Simulation summary

At the RPBE on rescaled r²SCAN geometries level, interstitial iodine in iridium oxide (IrO2) (P4_2/mnm) (most stable site, I next to 3 O and 1 Ir, host Ir displaced off the lattice sites, I taken from I2 gas) (remark: not checked against measurements; the small cell strains the interstitial, raising its energy) shows a solution energy E_sol excluding zero-point energy of 8.49 eV and an E_sol incl. r2SCAN ZPE of 8.53 eV.

According to optB86b-vdW on r²SCAN geometries, Be migration by the interstitial mechanism in TiB2 (P6/mmm) (remark: not checked against measurements) has an E_m in the (001) plane of 0.44 eV, a 3D migration barrier of 1.23 eV, a true interstitial energy above the ground-state configuration on a host lattice site of 0.15 eV and a migration barrier for purely interstitial diffusion, without occupying a host lattice site of 0.29 eV.

At the PBEsol on HSE06 geometries level, beryllium incorporated on the carbon sublattice in 4H-silicon carbide (4H polytype, charge +1, spin 3/2, on the quasi-cubic site of C, about C3v symmetry, nucleus: Be with 4 Si at 2.10 to 2.11 Å, part of the defect and with the most spin) (remark: this charge is never the stable one) shows an isotropic hyperfine coupling constant for ⁹Be of -5.43 MHz, an axial component b of the beryllium-9 hyperfine tensor (A∥ = A_iso + 2b) of -0.06 MHz, a quadrupole interaction constant eQV_zz/h for ⁹Be of 0.02 MHz and a N↑ − N↓ in the atom's Voronoi cell of 0.879 electrons.

According to PBEsol on HSE06 geometries, Sn on Hf's site next to interstitial Li in monoclinic HfO2 (P21/c) (charge 0, spin 1/2, about C1 symmetry) (remark: this charge is never the stable one) has a net unpaired spin on all hafnium atoms combined of 0.10 electrons, a net unpaired spin on all lithium atoms combined of 0.02 electrons, a net unpaired spin on all oxygen atoms combined of 0.53 electrons and a net unpaired spin on all tin atoms combined of 0.34 electrons.

At the optB88-vdW//rev-vdW-DF2 level, the reaction N2O* → NO* + N* on Mo(110) precovered with 1.1 PhMe per nm² (1.75 nm² cell) (remark: the same calculation in rev-vdW-DF2 missed its lab check on clean surfaces' barriers; an adsorbed state may be short-lived; it may split as it lands; the top lies below the separated reactants or products) shows an intrinsic activation energy of the surface step, from the adsorbed reactant of -0.06 eV.

According to RPBE//rev-vdW-DF2, the reaction IrF6* → IrF5* + F* on Si-terminated IrSi(011) (axes b < a < c) precovered with 19.1 Ir per nm² (1.57 nm² cell) (remark: the surface itself rearranges; it binds differently on the clean surface; the clean surface's value is doubtful; the top lies below the separated reactants or products) has a change in apparent activation energy relative to the clean surface, both measured from the gas phase of 1.76 eV.

At the transition-state theory on HSE06-D3(BJ)//r²SCAN+rVV10 with a CCSD(T) cluster correction level, the etch step (*Si)3Si(OH) + HBr(g) → (*Si)3SiBr + H2O(g) (HBr replacing OH) on OH-Si(111) (every atop Si site bearing one OH) (1.15 nm² slab model) (remark: r2SCAN+rVV10 missed its lab check on barriers; a higher saddle may lie on the way; the saddle covers only a later part of the step) shows a log10 of the rate constant in s⁻¹ for reaction from the adsorbed state at 25 °C of 1.4, a log10 of the rate constant in s⁻¹ for reaction from the adsorbed state at 250 °C of 6.1 and a log10 of the rate constant in s⁻¹ for reaction from the adsorbed state at 600 °C of 8.6.

At the r²SCAN level, an extra In atom in amorphous W2C (relaxed from the largest voids, mean over sites) (remark: this method missed its lab check; a learned potential made the glass; an estimate, as the glass settled further at some sites; single hops understate the barrier to diffusion) shows an E_sol at the saddle point of the easiest hop, referenced to bulk In of 4.72 eV.

According to PBEsol, the band of the O-H stretch of hydrogen-bonded OH bonded to Hf and Si (one mode per cell) at the reacting site before the step O-HfCl3* + MeOH → O-HfCl2(OMe)* + HCl (earlier: HfCl4 binds at O-H and loses Cl as HCl) on hydroxylated (101) face of α-cristobalite SiO2 with 4.9 OH nm⁻² present as single silanols (A_cell = 1.6 nm²) (remark: not checked against measurements) has an IR intensity per cell with the field normal to the surface of 4.1 km/mol.

According to r²SCAN+rVV10, a Cl atom (bonded to 3 La of the surface) of reacted SiCl4 (split into Cl3Si (on La and O) and Cl (on La)) on clean h-La2O3(0001) surface (surface coverage 0.83 nm⁻²) (remark: other products may be lower) has a shortest Cl–La bond length to the surface of 2.95 angstrom, a max. Cl-La bond length (adsorbate-substrate) of 3.46 angstrom and a height relative to the topmost heavy atom of the surface before adsorption of 1.6 angstrom.

At the r²SCAN+rVV10 level, parallel-stacked bilayer CaBr2 of CdI2 type with AbC–AbC layer sequence (stacking written from the bottom layer up, anion sites capitalized) (remark: not checked against measurements) shows a top of the valence band at 0.22 of the distance from Γ to M referred to the vacuum level above of -7.807 eV, a VBM weight on layer 1 from the bottom of 50 %, a VBM weight on layer 2 from the bottom of 50 %, an energy of the conduction band bottom at M with the top-side vacuum level set to zero of -2.530 eV, a fraction of the CBM state localized on layer 1 from the bottom of 50 % and a fraction of the CBM state localized on layer 2 from the bottom of 50 %.

According to r²SCAN+rVV10, SiMe2(NMe2)2 adsorbed on θ-TaN(0001), with a full layer of NH in the places of the next N (non-dissociative adsorption, θ = 1.12 nm⁻²) (remark: an idealized termination) has a surface distortion energy of 0.03 eV, a ΔE_def of the adsorbate of 0.07 eV, an adsorbate-surface interaction energy E_int at the adsorbed geometry of -0.74 eV and a non-local dispersion part of the adsorption energy of -0.57 eV.